DFT results

| compound | theory | remark | result |
|---|---|---|---|
| cubic ZnS(110)/LaFeO₃(100) | r²SCAN+rVV10 | - | ideal work of separation (W_sep) 1.23 J m-2; smallest cross-interface atomic separation 2.00 Å; interface dipole 1.34 eV |
| Fm-3m Co(110) on P21/c La2SiO5(100) | r²SCAN+rVV10 | this method failed a lab check: work of separation | ideal work of separation (W_sep) 1.42 J m-2 |
| ML Bi₂Te₃/V(110) interface | r²SCAN+rVV10 | the sheet didn't stay whole | unrelaxed work of separation W_sep 3.94 J m-2; interlayer distance 2.12 Å; WF of the contact 4.98 eV; change in E_vac after adding the 2D layer -0.252 eV |
| cubic LaAlO₃(110)/YBO₃(100) heterojunction | r²SCAN+rVV10 with HSE06 band edges | - | barrier height for holes going from the film to the substrate 0.479 eV; barrier height for electrons going from the substrate to the film -1.77 eV |
| P4/mmm CoPt(101) on Pnma SnSe(100) | r²SCAN+rVV10 | this method failed a lab check: work of separation | ideal work of separation (W_sep) 1.31 J m-2 |
| C2/c Li3TaO4(001) on I4/mcm RbN3(001) | r²SCAN+rVV10 | - | ideal work of separation (W_sep) 0.580 J m-2; smallest cross-interface atomic separation 2.15 Å; interface dipole 3.05 eV |
| Rh(100)/PdS₂(001) | r²SCAN+rVV10 | this method failed a lab check: work of separation | ideal work of separation (W_sep) 2.18 J m-2 |
| I41/amd HfSiO4(101) on Fd-3m Si(110), fit 2 | r²SCAN+rVV10 | - | ideal work of separation (W_sep) 0.976 J m-2; smallest cross-interface atomic separation 1.75 Å; interface dipole -0.898 eV |